Calculated properties

Fe1 Sb2 Sc6 (P-62m), -3% biaxial strain in the (0001) plane; r2SCAN+rVV10; theoretical band gap E_g 0.00 eV